DFT results

At the GGA-PBE level, a sheet of FePTe3 (remark: doubtful) shows a work function of 4.66 eV.
At the GGA-PBEsol level, the (010) facet of ZrTiSi₂ (space group #11) (3.7 Å thick film) shows a work function of 4.06 eV.